DFT results

When B2 RhAl is calculated with mBEEF, the atomic volume is 13.0 A^3/atom.
We ran SevenNet-0 (machine-learned potential) on tetragonal InCuFe2S4 [I-42m] (+0.75% equibiaxial strain in (001)) and found that its atomic volume is 20.5 A^3/atom.